According to r²SCAN, Bi_Nb in B-Nb2O5 in C2/c (remark: this charge state isn't settled) has a bismuth Bader net charge at a total defect charge of +2 of 2.65 e.